methylated amorphous SiO2 (a model of SiOCH), with 2.8 Si-CH3 and 1.4 OH per nm², reaction [C4H9O3P]H* + MoCl5 → [C4H9O3P]MoCl4* + HCl at a full inhibitor layer of butylphosphonic acid (bound by BuPO3H2 + OH* → PC4H10O3* + H2O; 0.7 per nm²), 1.45 nm² cell, gas at 10 Pa by transition-state theory on HSE06-D3(BJ)//r2SCAN+rVV10 (remark: not checked against measurements; one patch of a glass that a learned potential made; the slab may have a lower form; with estimated vibrations) → kB T² d ln k/dT for the reaction from the adsorbed state at 400 °C 0.86 eV, log k (base 10, k in s⁻¹) for the surface reaction from the adsorbed state at 400 °C 6.7, lg of the reactive collision probability at the surface at 400 °C -0.7
amorphous Si₃N₄ surface with 4.3 NH₂ nm⁻² and 4.3 NH nm⁻², reaction N-H* + Mo(NMe2)4 → N-Mo(NMe2)3* + HNMe2 (Mo(NMe2)4 = tetrakis(dimethylamido)molybdenum) at a full inhibitor layer of acetic acid (bound by AcOH + NH2* → C2H3O2* + NH3; 4.3 per nm²), less one molecule per cell,, at a gas pressure of 10 Pa, in a 1.16 nm² simulation cell by transition-state theory on HSE06-D3(BJ)//r2SCAN+rVV10 (remark: not checked against measurements; its edge-sharing tetrahedra may be unusually reactive; one patch of a glass that a learned potential made; the slab has a lower form; with estimated vibrations) → kB T² d ln k/dT for the reaction from the adsorbed state at 250 °C 1.90 eV, log k (base 10, k in s⁻¹) for the surface reaction from the adsorbed state at 250 °C -8.5, lg of the reactive collision probability at the surface at 250 °C -20.1
bare Ru(0001), reaction HfCp(NMe2)3 → C11H22HfN3* + H* (by C-H scission; HfCp(NMe2)3 = (cyclopentadienyl)tris(dimethylamido)hafnium) at a full inhibitor layer of isopropanol (bound by iPrOH → C3H7O* + ½ H2; 3.8 per nm²), 1.57 nm² cell, gas at 10 Pa by transition-state theory on optB88-vdW//r2SCAN+rVV10 (remark: not checked against measurements; the inhibitors move aside, over an unknown barrier; with estimated vibrations) → kB T² d ln k/dT for the reaction from the adsorbed state at 250 °C 1.26 eV, log k (base 10, k in s⁻¹) for the surface reaction from the adsorbed state at 250 °C -3.8, lg(k_rev/s⁻¹), T = 250 °C 6.8, lg of the reactive collision probability at the surface at 250 °C -16.1
a-HfO₂ (6.7 OH/nm²), reaction [C4H9S]* + MoO2Cl2 → Cl* + [C4H9S]MoO2Cl at a full inhibitor layer of butanethiol (bound by BuSH + OH* → C4H9S* + H2O; 3.3 per nm²), less one molecule per cell,, at a gas pressure of 10 Pa, in a 1.19 nm² simulation cell by transition-state theory on ωB97M-V//r2SCAN+rVV10 (remark: not checked against measurements; from a constrained structure, not a true saddle; one patch of a glass that a learned potential made; the constraint may raise the top; with estimated vibrations) → kB T² d ln k/dT for the reaction from the adsorbed state at 400 °C 0.41 eV, log k (base 10, k in s⁻¹) for the surface reaction from the adsorbed state at 400 °C 10.1, lg(k_rev/s⁻¹), T = 400 °C 11.8, lg of the reactive collision probability at the surface at 400 °C -0.3
bare W(110), reaction Hf(NEtMe)4 → C12H31HfN4* + H* (by C-H scission; Hf(NEtMe)4 = tetrakis(ethylmethylamido)hafnium) at a full inhibitor layer of acetic acid (bound by AcOH → C2H3O2* + ½ H2; 7.4 per nm²), 1.48 nm² cell, gas at 10 Pa by transition-state theory on r2SCAN+rVV10 (remark: not checked against measurements; from a constrained structure, not a true saddle; the inhibitors move aside, over an unknown barrier; with estimated vibrations) → kB T² d ln k/dT for the reaction from the adsorbed state at 250 °C 3.49 eV, log10 A (s⁻¹), reaction from the adsorbed state, 250 °C 9.4, log k (base 10, k in s⁻¹) for the surface reaction from the adsorbed state at 250 °C -24.3, lg of the reactive collision probability at the surface at 250 °C -39.2